Computed values

A sheet of LiCN4H2O (P-1) (1 layer) was studied in r2SCAN+D3(BJ) (remark: doubtful), where its hole effective mass (harmonic mean over directions) equals 7.110 m₀.
magnesium zirconium titanium oxide (Mg2ZrTiO6) (R3) was studied in SG4 (remark: doubtful), where its hole effective mass (harmonic mean over directions) equals 2.892 m₀.